formula	symmetry	case	method	remark	result
RuCuAl₂(1 1 0)	Fm3̄m, #225	6.3 Å film	DFT (PBEsol)	-	work function Φ 4.80 eV
Mg2Rh2Zn	P4/mbm	neutral Zn vacancy, 40-atom cell, from the pure elements	SevenNet-l3i5 (machine-learned potential)	-	E_f 2.05 eV
WMn2Ga	P4/mmm	-	DFT (r2SCAN)	doubtful	incompressibility 137 GPa
Zr₅C₃Sn₂	C2/m, #12	S_C center (site 2 of 2), 1 in 9	DFT (r2SCAN)	-	DOS within ~0.4 eV of E_F 0.363 states/eV per atom
Ge₂Bi₂STe₄	R3m, #160	Bi_Ge⁰ center (next to 3 S), 36-atom cell	mBEEF	-	theoretical largest energy gap near the Fermi level 0.477 eV; theoretical gap between the highest occupied and lowest unoccupied levels 0.000 eV
RuPtO₄	P2₁/c, #14	Nᵢ⁰ center, 24-atom cell	hybrid DFT (HSE06)	-	DOS within ~0.4 eV of E_F 0.173 states/eV per atom
WVS₄	P3̄m1, #164	Se_S center (site 1 of 4), 1 in 24	rVV10	-	DOS within ~0.4 eV of E_F 0.242 states/eV per atom; spin polarization P close to the Fermi level -33.63 %; total magnetic moment per cell 5.186 μB; maximum site-projected spin moment 0.791 μB
Hf2Ta2WC5	R-3m	Cr substituting for W, 1 in 4	DFT (r2SCAN)	doubtful	DOS within ~0.4 eV of E_F 0.267 states/eV per atom; total magnetic moment per cell 2.57 μB; maximum site-projected spin moment 2.410 μB
ordered Hf₀.₅Zr₀.₅Ni₂	F4̄3m, #216	Hf_Zr⁰ center, 24-atom cell	DFT (PBEsol)	-	DOS within ~0.4 eV of E_F 0.872 states/eV per atom
TaWMo₂S₈	Pm, #6	V_S⁰ center (site 5 of 8), 24-atom cell	r²SCAN+D3(BJ)	-	DOS within ~0.4 eV of E_F 0.290 states/eV per atom
SrFeCr2O8	P-3	-	r²SCAN+rVV10	-	DOS within ~0.4 eV of E_F 0.255 states/eV per atom; spin polarization P close to the Fermi level -99.24 %; maximum site-projected spin moment 3.782 μB
Ag2HfCl6	-	Pb substituting for Ag in a sheet, 1 in 8	DFT (r2SCAN)	-	a-axis lattice constant 6.829 Å; thickness excluding van der Waals radii 2.889 Å; average nearest-neighbor distance at the 6-coordinate dopant site 2.883 Å; change in the in-plane area per atom 3.019 %
ScNiCu	I4mm, #107	-	DFT (PBEsol)	-	wavenumber of the lowest-lying optical phonon at the Brillouin zone centre (negative if imaginary) 160.8 1/cm
LiCuAl₂Se₄	I4̄2m, #121	-	DFT (PBEsol)	-	V/N 21.8 Å³ per atom
CrRh₂(101̄0)	P6₃/mmc, #194	9.2 Å film	DFT (PBEsol)	doubtful	theoretical electronic band gap 0.00 eV
TiMo₆Al	C2/m, #12	V_Mo⁰ center (next to 2 Al, 4 Mo and 2 Ti), 24-atom cell, from the pure elements	hybrid DFT (HSE06)	doubtful: it includes the strain energy of another functional's geometry	E_f 3.11 eV